Computed values

| crystal | symmetry | system | functional | relative change in volume ΔV/V0 [%] |
|---|---|---|---|---|
| ScAlN2 | P4/mmm | at 6 GPa | HSE06 | -2.396 |